DFT results

| compound | space group | case | method | remark | result |
|---|---|---|---|---|---|
| reaction C2H6* → 2 CH3* on Al-terminated γ-TiAl(110) | - | - | rev-vdW-DF2 | not checked against measurements | reaction energy at infinite separation of the adsorbed species 0.66 eV |
| rearranged configuration of the OH-covered amorphous SiO2 surface after exchange of 0.7 OH groups per nm² for F | - | surface area of 1.45 nm² per cell | HSE06//r2SCAN+rVV10 | one patch of a glass that a learned potential made | vacuum level shift relative to the unmodified surface, referenced to the electrostatic potential deep in the slab 0.16 eV |
| regular zinc-oxygen bond near the interface of amorphous Al2O3 on amorphous InGaZn4O7 | - | 0.2 Å into the amorphous Al2O3 from interface 1, total charge 0, reaction: among the atoms of Zn-O + HF, a step that breaks Zn-O, O-H, O-Al, Al-O, Al-O, Al-O, Al-O and F-H and forms Ga-O, O-Al, O-Al, O-Al, Al-O, Al-F, Al-O, Al-O, Al-O, Al-F, Al-O and O-H | r²SCAN | one path at one site in one model; a more direct path may be much lower; an end point may not be fully relaxed; more than one step, with one saddle converged; not checked against measurements | transition-state energy relative to the isolated neutral site and gas-phase HF 0.46 eV |
| a-InZnO (In:Zn = 5:1) | - | O atom (bonded to 3 In and 1 Zn; 3.51 Å from the defect) at interstitial H (charge +1; as a hydroxyl; nearest metals Zn at 2.6 Å, In at 2.7 Å, Zn at 2.8 Å, In at 2.9 Å and In at 3.2 Å) | r²SCAN | such values missed their lab check; a learned potential made the glass | ¹⁷O quadrupolar coupling constant C_Q -1.96 MHz; η_Q 0.60 |
| isolated W atom on bare Si(100) with tilted surface dimers in p(2×2) order | - | - | GGA-PBEsol | the same calculation in r2SCAN+rVV10 missed its lab check on metal adatoms; it lies within the top layers, so is no ordinary adatom | adsorption energy relative to the free atom (negative = bound) -6.911 eV |
| bare W(110) vs. amorphous Si3N4, NH2 and NH densities 4.3 and 4.3 nm⁻² | - | initial uptake of bis(cyclopentadienyl)dimethylhafnium after the inhibitor bis(dimethylamino)dimethylsilane (100 Pa; a full layer wherever it stays), precursor pressure of 10 Pa | transition-state theory on optB88-vdW//r2SCAN+rVV10 (no better than guessing on published processes) | r2SCAN+rVV10 missed its lab check on sticking probabilities; first steps on ideal surfaces, not a film's selectivity; one patch of a glass that a learned potential made; the limits are for a further step that takes 1 s or no time; the slab has a lower form; this approach missed its lab check on selectivity; uptake on W(110) is rough | lower bound on the base-10 logarithm of the uptake rate on W(110) relative to Si3N4 at 150 °C -21.2; lower bound on the base-10 logarithm of the uptake rate on W(110) relative to Si3N4 at 250 °C -19.7; lower bound on the base-10 logarithm of the uptake rate on W(110) relative to Si3N4 at 350 °C -18.7; upper limit of log10 of the uptake rate on W(110) over that on Si3N4 at 150 °C -14.9; upper limit of log10 of the uptake rate on W(110) over that on Si3N4 at 250 °C -12.2; upper limit of log10 of the uptake rate on W(110) over that on Si3N4 at 350 °C -10.4 |
| the reaction CH3CH2CH2CH3* → CH3CH2CH2CH2* + H* on Al-terminated RuAl(100) | - | - | r2SCAN+rVV10//rev-vdW-DF2 | the same calculation in rev-vdW-DF2 missed its lab check | forward barrier E_a,fwd, referenced to the adsorbed reactant 1.50 eV; apparent activation energy relative to the gas-phase reactant 1.11 eV |
| monoclinic ZrO2 | P21/c | Ge on Zr's site next to a vacancy of O, charge 0, on the O site with 3 Zr at 2.05 to 2.16 Å | r²SCAN | such values missed their lab check | defect-induced change in the 1s binding energy of one oxygen atom 2.1 Å from the center of the defect (initial-state model, relative to the perfect crystal) 0.22 eV; defect-induced change in the 1s binding energy of one oxygen atom 2.3 Å from the center of the defect (initial-state model, relative to the perfect crystal) 0.09 eV; defect-induced change in the 1s binding energy of one oxygen atom 2.7 Å from the center of the defect (initial-state model, relative to the perfect crystal) -0.38 eV; defect-induced change in the 1s binding energy of one oxygen atom 2.8 Å from the center of the defect (initial-state model, relative to the perfect crystal) -0.56 eV; defect-induced change in the 1s binding energy of one oxygen atom 2.9 Å from the center of the defect (initial-state model, relative to the perfect crystal) 0.15 eV; O 1s binding energy shift from the defect-free crystal in the initial-state approximation, for one atom 3.0 Å from the defect centre (lower value of 2 site types at this distance) 0.12 eV |
| sapphire (alumina) | - | substitutional In impurity at the Al site (In_Al), charge -1, spin 1/2, about C3 symmetry, nucleus: In with 6 O at 2.10 to 2.34 Å, part of the defect and with the most spin | DD-PBE0 on HSE06 geometries | this charge is never the stable one; the isotropic part lacks core polarization | isotropic hyperfine coupling constant a_iso for ¹¹⁵In 11178 MHz; anisotropic ¹¹⁵In hyperfine interaction constant b (A∥ = a + 2b) 34.1 MHz |
| inward N diffusion step at the IrAl(110) surface terminated by Al and Ir | - | N areal density 2.0 nm⁻², from the energetically preferred site in the top 2.15 Å to that 2.15–4.3 Å below the surface | BEEF-vdW on rescaled rev-vdW-DF2 geometries | not checked against measurements | overall activation energy (no ZPE) 1.09 eV |
| one Ir atom adsorbed on free-standing monolayer graphene with a pentagon-heptagon grain boundary of tilt angle 21.8° | - | - | RPBE on r2SCAN+rVV10 geometries | the same calculation in r2SCAN+rVV10 missed its lab check | E_b at the lowest-energy site, relative to the free atom (positive = bound) 1.38 eV; transition-state energy relative to the isolated atom, for passage through the sheet 1.99 eV; ΔE_min (ref. adatom on pristine sheet) -0.73 eV; E_TS for penetration vs. adatom on the pristine sheet 2.64 eV |
| beta-silicon nitride | P63/m | substitutional B impurity at the Si site (B_Si), charge -1, Cs symmetry, local vibrational mode: the highest of 3, mostly of atoms other than the defect's B, in a phonon gap | RPBE at r2SCAN's lattice | its lab check passed, but had no case like this | wave number within the harmonic approximation 821 cm^-1 |